With GGA-PBEsol, we obtain for a vanadium interstitial in sinoite (disilicon dinitride oxide) (most stable configuration on the diffusion path) (remark: a rival form or path lies close; not checked against measurements) a relaxation volume in charge state +2 with the Fermi level at the valence band maximum of -11.3 Å^3 and a relaxation volume (charge state +2, electron reservoir at the CBM) of 9.4 Å^3.